First-principles data

PBEsol gives Y5Co2Bi [I4/mcm] a mean atomic volume of 23.9 Å^3/atom.

r2SCAN gives MnIr3Al2 [P-3m1] a calculated band-gap energy of 0.00 eV.